Formula, System, Method, Remark, Dissociation energy D_0 [eV]
gas-phase dissociation SnMe2(tBu)⁻ → SnMe2⁻ + tBu, -, ωB97M-V//ωB97X-D3(BJ), not checked against measurements, 2.24
"reaction MoH4⁺(g, rearranged) → MoH3(g) + H⁺(g)", -, ωB97M-V//ωB97X-D3(BJ), not checked against measurements, 7.98
reaction C3H6⁺(g) → CH3CCH2(g) + H⁺(g), parent molecule: propene, ωB97M-V//ωB97X-D3(BJ), not checked against measurements, 8.57
O atom loss from gas-phase MoO2Cl⁻ to give MoOCl⁻, -, ωB97M-V//ωB97X-D3(BJ), not checked against measurements; a ground state's spin is unsure, 7.09
gas-phase dissociation Zr(OMe)4(OH2)⁻ (in loosely held pieces) → Zr(OMe)3(OH2) + OCH3⁻, -, ωB97M-V//ωB97X-D3(BJ), not checked against measurements; the ion is at best metastable, 2.99
gas-phase dissociation AsH(tBu)⁻ → As(tBu)⁻ + H, -, ωB97M-V//ωB97X-D3(BJ), not checked against measurements, 3.09
the gas-phase dissociation AsF2⁻ → AsF⁻ + F, -, ωB97M-V//ωB97X-D3(BJ), not checked against measurements, 4.71
gas-phase dissociation MoO2Cl2(OMe2)⁻ (in loosely held pieces) → MoO2Cl(OMe2)⁻ (as loosely held pieces) + Cl, -, ωB97M-V//ωB97X-D3(BJ), not checked against measurements; a ground state's spin is unsure, 4.32